First-principles data

Crystal, System, Theory, Remark, Result
"O vacancy in an O-enriched stack of amorphous SiO2 between Ru(0001) electrodes, 1.1 extra O per nm²", "site in the amorphous SiO2 film with 2 Si bonds, 10.3 Å from the electrode's outermost plane at interface 2, 10.5×10¹³ cm⁻²", r2SCAN meta-GGA, one site in one model; not checked against measurements, formation energy at the electrode's Fermi level (against O2 molecules) 5.77 eV; scavenging energy to move this site's O into the electrode (negative if favourable) (between the electrode's inner atoms) 6.71 eV; energy to move this site's O to the nearer interface (negative if favourable) 2.75 eV
CH3N(C)CH3 adsorbed on Rh(111), -, rev-vdW-DF2, this method missed its lab check, "formation energy (against CH4(g), NH3(g) and H2(g)) 1.93 eV"
monoclinic hafnia, "N interstitial defect adjacent to Si at the Hf position (N(i)–Si(Hf)), charge +3, atom: N with 3 O at 1.37 to 1.44 Å, 1 Si at 1.87 Å and 1 Hf at 2.76 Å, part of the defect", r2SCAN meta-GGA, -, Bader charge of N (ground state) 0.23 e
cassiterite (tin dioxide), "O self-interstitial (O(i)), charge-state-specific ground-state geometry", r2SCAN meta-GGA, not checked against measurements, "lowest principal value of the elastic dipole (positive if it expands the crystal) (charge +2, Fermi level at the valence band top) 5.9 eV; middle principal value of the elastic dipole (positive if it expands the crystal) (charge +2, Fermi level at the valence band top) 10.1 eV; highest principal value of the elastic dipole (positive if it expands the crystal) (charge +2, Fermi level at the valence band top) 13.4 eV"
amorphous InZnO_x (In/Zn = 5/1), "O atom (neighbours Zn at 1.88 Å (which has 4 O), Zn at 1.97 Å (4 O), In at 2.06 Å (4 O); H at 2.29 Å; 2.29 Å from the defect) with the most spin in its sphere at interstitial H (charge 0; as H on metal; nearest metals Zn at 1.7 Å, In at 2.1 Å, In at 3.0 Å, In at 3.1 Å and In at 3.2 Å)", HSE06 on r2SCAN geometries, a learned potential made the glass; the structure isn't a minimum in HSE06; this form is never the stable one in HSE06, net s spin on the atom (in its PAW sphere) 0.007 electrons; net p spin on the atom (in its PAW sphere) 0.308 electrons
cleavage of the Si–Br bond in Si(SiH3)3–Br (a cluster model of halogen-etched silicon) by HF in aqueous solution, "1 further explicit water, etchant at 1 mol/L, associative path", r2SCAN-D4/SMD//B3LYP-D4, "this method missed its lab check; rough, as its top isn't a saddle", "Gibbs energy barrier at 25 °C (largest rise from the reactants or any minimum reached first) 87.6 kJ/mol; log10 of the Eyring rate per bond in s⁻¹ (25 °C, 1 mol/L of etchant) -2.5"
gaseous MoH2, name: molybdenum dihydride, ωB97M-V//ωB97X-D3(BJ), -, Mo 4d share of the orbital emptied by vertical ionization 55 %; Mo 5s share of the orbital emptied by vertical ionization 36 %; H 1s share of the orbital emptied by vertical ionization 6 %; root-mean-square radius of the orbital emptied by vertical ionization 1.5 Å
the gas-phase ion-pair formation e⁻ + CoF(NH2) → CoF⁺ + NH2⁻ + e⁻, -, PBE0-D3(BJ)//ωB97X-D3(BJ), not checked against measurements, thermochemical threshold energy at 0 K 11.62 eV